{"formula": "a-HfO2 slab with 6.7 surface OH per nm²", "case": "reaction O-[C3H9Si]* + ZrCp(NMe2)3 → O-Zr(C5H5)(NMe2)2* + [C3H9Si]NMe2 (ZrCp(NMe2)3 = (cyclopentadienyl)tris(dimethylamido)zirconium) at a full inhibitor layer of (dimethylamino)trimethylsilane (bound by SiMe3(NMe2) + H* → SiC3H9* + C2H7N; 2.5 per nm²), 1.19 nm² periodic slab model", "xc": "r²SCAN+rVV10", "remark": "not checked against measurements; a spectator ligand has slipped on or left its metal; one patch of a glass that a learned potential made", "reaction energy (from the separated reactants to the adsorbed products) [eV]": 0.87}
{"formula": "methylated amorphous SiO2 (a model of SiOCH), with 2.8 Si-CH3 and 1.4 OH per nm², carrying the product of O-H* + Mo(PhEt)2 → O-Mo(PhEt)(PhEt·H)*", "case": "reaction Mo(PhEt)(PhEt·H)* + H2 → MoH(PhEt)* + PhEt·H2, 1.45 nm² periodic slab model", "xc": "r²SCAN+rVV10", "remark": "not checked against measurements; one patch of a glass that a learned potential made; the precursor's own reaction is doubtful; the slab may have a lower form", "reaction energy (from the separated reactants to the adsorbed products) [eV]": 0.56, "reaction energy (from the separated reactants to the separated products) [eV]": 1.13, "desorption energy of the gaseous product [eV]": 0.57}
{"formula": "bare W(110)", "case": "reaction [C8H17S]* + HfCl4 → Cl* + [C8H17S]HfCl3* at a full inhibitor layer of 1-octanethiol (bound by OctSH → C8H17S* + ½ H2; 6.1 per nm²), less one molecule per cell,, 1.48 nm² cell", "xc": "optB88-vdW//r²SCAN+rVV10", "remark": "not checked against measurements", "reaction energy (from the separated reactants to the adsorbed products) [eV]": 0.15, "reaction energy (from the separated reactants to the separated products) [eV]": 2.77}
{"formula": "clean Cu(111)", "case": "reaction [C5H7O2]* + HfCp(OMe)3 → OMe* + [C5H7O2]Hf(C5H5)(OMe)2* (HfCp(OMe)3 = (cyclopentadienyl)trimethoxohafnium) at a full inhibitor layer of acetylacetone (enol) (bound by Hacac → C5H7O2* + ½ H2; 2.7 per nm²), 1.48 nm² periodic slab model", "xc": "optB88-vdW//r²SCAN+rVV10", "remark": "not checked against measurements; a product has no bond to the surface, and might desorb", "reaction energy (from the separated reactants to the adsorbed products) [eV]": -1.07}
{"formula": "clean Ru(0001)", "case": "reaction SiH(NMe2)3 → Si(NMe2)3* + H* (SiH(NMe2)3 = tris(dimethylamino)silane) at a full inhibitor layer of butanethiol (bound by BuSH → C4H9S* + ½ H2; 5.7 per nm²), less one molecule per cell,, 1.57 nm² periodic slab model", "xc": "optB88-vdW//r²SCAN+rVV10", "remark": "not checked against measurements", "reaction energy (from the separated reactants to the adsorbed products) [eV]": 1.50}
{"formula": "clean Mo(110)", "case": "reaction C6H5S* + H2 → PhSH + H* at a full inhibitor layer of benzenethiol (bound by PhSH → C6H5S* + ½ H2; 2.0 per nm²), 1.54 nm² periodic slab model", "xc": "optB88-vdW//r²SCAN+rVV10", "remark": "r2SCAN+rVV10 missed its lab check on layers' densities and losses", "reaction energy (from the separated reactants to the separated products) [eV]": 3.53}
{"formula": "clean TiN(100)", "case": "reaction SiC3H9* + Cl* → SiC2H6Cl* + CH3* at a full inhibitor layer of chlorotrimethylsilane (bound by SiMe3Cl → SiC3H9* + Cl*; 2.2 per nm²), 1.78 nm² periodic slab model", "xc": "RPBE//r²SCAN+rVV10", "remark": "r2SCAN+rVV10 missed its lab check on layers' densities and losses; the products may lie far above their lowest places", "reaction energy (to the adsorbed products) [eV]": 0.49}
{"formula": "a-Al2O3 slab with 7.2 surface OH per nm²", "case": "reaction SiMe2(NMe2)2 → SiMe2(NMe2)* + NMe2* (with one of the surface's OH pulled off it and onto the Si in the product's settled form, so that the unit has no bond to the surface; SiMe2(NMe2)2 = bis(dimethylamino)dimethylsilane), 1.11 nm² periodic slab model", "xc": "ωB97M-V//r²SCAN+rVV10", "remark": "not checked against measurements; a product has no bond to the surface, and might desorb; one patch of a glass that a learned potential made; other bonds change too; the slab has a lower form", "reaction energy (from the separated reactants to the adsorbed products, with the surface annealed) [eV]": -1.42}
{"formula": "Si0.5Ge0.5(100), with OH on each dimer's Si and H on its Ge, on alternate sides of the row", "case": "reaction O-H* + RuO4 → O-RuO3(OH)*, 1.22 nm² cell", "xc": "HSE06-D3(BJ)//r²SCAN+rVV10", "remark": "not checked against measurements; one random arrangement of the alloy", "reaction energy (from the separated reactants to the adsorbed products) [eV]": -0.70}
{"formula": "amorphous MoO3, OH coverage 4.1 nm⁻² (native MoOx model)", "case": "reaction C2H3O2* + H2 → AcOH + H* at a full inhibitor layer of acetic acid (bound by AcOH + OH* → C2H3O2* + H2O; 4.1 per nm²), 1.46 nm² periodic slab model", "xc": "r²SCAN+rVV10", "remark": "this method missed its lab check on layers' densities and losses; one patch of a glass that a learned potential made; the reference surface relaxed to a lower form", "reaction energy (from the separated reactants to the separated products) [eV]": 1.06}
{"formula": "bare Co(0001)", "case": "reaction CoCp2 → C10H9Co* + H* (by C-H scission; CoCp2 = bis(cyclopentadienyl)cobalt) at a full inhibitor layer of butanethiol (bound by BuSH → C4H9S* + ½ H2; 6.1 per nm²), less one molecule per cell,, 1.47 nm² cell", "xc": "r²SCAN+rVV10", "remark": "not checked against measurements", "reaction energy (from the separated reactants to the adsorbed products) [eV]": 0.42}